Within HISS, a C dangling bond (backed by three Si, a C adatom on the hollow site) near the interface of SiO2 on the polar faces of 4H-SiC (model 3) (0.4 Å into the amorphous SiO2 from interface 1, the Si face, (0001), of 4H-SiC against SiO2) (remark: one site in one model; the same calculation in HSE06 missed its lab check) is found to have an E$_t$ − E$_v$ (+1/0), 4H-SiC of 0.30 eV and an E$_t$ − E$_v$ (0/-1), 4H-SiC of 2.60 eV.